When Na₂ScBiSe₂S₂ in P2/m (+1.5% equibiaxial strain in (001)) is calculated with LDA, the onset of strong absorption (10 per μm) is 2.194 eV, the reflectance at 589 nm is 37.32 %, the refractive index at 589 nm is 4.122, the extinction coefficient at 589 nm is 0.260, the refractive index at 193 nm is 1.152 and the extinction coefficient at 193 nm is 1.240.
We ran HSE on Ga₂SiSe in I4̄2d ([100], [001] shear strain component = +3%) and found that its onset of strong absorption (10 per μm) is 2.505 eV, its reflectance at 589 nm is 33.30 %, its refractive index at 589 nm is 3.721, its extinction coefficient at 589 nm is 0.167, its refractive index at 193 nm is 1.782 and its extinction coefficient at 193 nm is 2.661.
We ran HSE on K₅H₄F in R3̄m and found that its onset of strong absorption (10 per μm) is 4.759 eV, its reflectance at 589 nm is 5.050 %, its refractive index at 589 nm is 1.580, its extinction coefficient at 589 nm is 0.000, its refractive index at 193 nm is 1.565 and its extinction coefficient at 193 nm is 0.956.
We ran SCAN0 on Ga₆TeSe₂S₃ in P3m1 and found that its onset of strong absorption (10 per μm) is 4.196 eV, its reflectance at 589 nm is 20.50 %, its refractive index at 589 nm is 2.655, its extinction coefficient at 589 nm is 0.006, its refractive index at 193 nm is 3.043 and its extinction coefficient at 193 nm is 2.163.
When Sn₂O₃H₂ in R3̄ is calculated with rev-vdW-DF2, the onset of strong absorption (10 per μm) is 3.017 eV, the reflectance at 589 nm is 17.11 %, the refractive index at 589 nm is 2.394, the extinction coefficient at 589 nm is 0.183, the refractive index at 193 nm is 2.010 and the extinction coefficient at 193 nm is 1.040.
We ran LAK on PbN3Cl in P21/m and found that its onset of strong absorption (10 per μm) is 3.478 eV, its reflectance at 589 nm is 17.06 %, its refractive index at 589 nm is 2.408, its extinction coefficient at 589 nm is 0.000, its refractive index at 193 nm is 1.828 and its extinction coefficient at 193 nm is 1.480.
We ran HSE on Au₂HfSSe₂ in C2/m and found that its onset of strong absorption (10 per μm) is 2.116 eV, its reflectance at 589 nm is 33.51 %, its refractive index at 589 nm is 3.691, its extinction coefficient at 589 nm is 0.450, its refractive index at 193 nm is 2.093 and its extinction coefficient at 193 nm is 1.673.
When Ni2In-type BaF₂ (at a pressure of 4 GPa) is calculated with WC, the onset of strong absorption (10 per μm) is 7.023 eV, the reflectance at 589 nm is 7.134 %, the refractive index at 589 nm is 1.729, the extinction coefficient at 589 nm is 0.000, the refractive index at 193 nm is 2.031 and the extinction coefficient at 193 nm is 0.001. When BaF2 (8-coordinated Ba) at ambient pressure is measured, the refractive index is 1.475 (at 589 nm).